Computed values

According to HSE06, a (001)-oriented film of Nb$_{2}$Co$_{7}$ (thickness ~12 Å, Cu replacing the outermost Co atoms) has a density of states within about 0.2 eV of the Fermi level of 0.416 states/eV per atom, a spin polarisation near the Fermi level of -1.49 % and a largest spin moment on one atom of 1.871 μB.
According to HSE06, LaZrSi(100) surface [P4/nmm] (thickness t = 8.5 Å) has a density of states within about 0.2 eV of the Fermi level of 0.605 states/eV per atom.
At the PBEsol level, V$_{4}$Ni$_{2}$P$_{3}$(010) surface [Amm2] (thickness t = 20.9 Å) shows a density of states within about 0.2 eV of the Fermi level of 0.838 states/eV per atom.
At the HSE06 level, RuB [P63/mmc] shows a density of states within about 0.2 eV of the Fermi level of 0.192 states/eV per atom and a mean Fermi velocity of 8.785 10⁵ m/s.
At the GAM level, Au$_{4}$Cu$_{5}$Zn(010) surface [C2/m] (thickness t = 3.9 Å) shows a density of states within about 0.2 eV of the Fermi level of 0.369 states/eV per atom.
At the PBEsol level, a (110)-oriented film of Sr$_{3}$Zn$_{2}$Sn$_{4}$ (film thickness ~9 Å, plane indexed on the ordered lattice, Si replacing the outermost Sn atoms) shows a density of states within about 0.2 eV of the Fermi level of 0.406 states/eV per atom.
At the r2SCAN level, the (101) surface of AgCu [P4/nmm] (8.3 Å film) shows a density of states within about 0.2 eV of the Fermi level of 0.302 states/eV per atom.
According to HSE06, Cu$_{2}$RhSe$_{4}$(001) surface [P2/m] (thickness t = 5.7 Å) has a density of states within about 0.2 eV of the Fermi level of 0.416 states/eV per atom.
According to HSE06, Rh$_{3}$NiGa$_{2}$(11$\bar{2}$0) surface [P$\bar{3}$m1] (thickness t = 4.2 Å) (remark: doubtful) has a density of states within about 0.2 eV of the Fermi level of 0.315 states/eV per atom.
At the r²SCAN+SOC level, the (100) surface of Ta5Mo [C2/m] (19.6 Å film) shows a density of states within about 0.2 eV of the Fermi level of 0.938 states/eV per atom.
At the r²SCAN+D3(BJ)-ATM level, the (100) surface of Y2InSn2 [P4/mbm] (7.7 Å film) (remark: doubtful) shows a density of states within about 0.2 eV of the Fermi level of 0.442 states/eV per atom.
At the HSE06 level, Ta2Mo2CN [P-3m1] shows a density of states within about 0.2 eV of the Fermi level of 0.447 states/eV per atom.
At the HSE06 level, YScPt2 [Fm-3m] shows a density of states within about 0.2 eV of the Fermi level of 0.464 states/eV per atom and a mean Fermi velocity of 9.104 10⁵ m/s.
According to r2SCAN, HfZr$_{2}$TiN$_{4}$ [P4mm] has a density of states within about 0.2 eV of the Fermi level of 0.362 states/eV per atom.
At the PBEsol level, Y$_{6}$Al$_{2}$O(111) surface [Fm$\bar{3}$m] (thickness t = 16.4 Å) shows a density of states within about 0.2 eV of the Fermi level of 1.020 states/eV per atom.
According to HSE06, Ti$_{2}$Co$_{2}$NiSi$_{4}$(11$\bar{2}$0) surface [P$\bar{3}$m1] (thickness t = 5.7 Å) has a density of states within about 0.2 eV of the Fermi level of 0.331 states/eV per atom.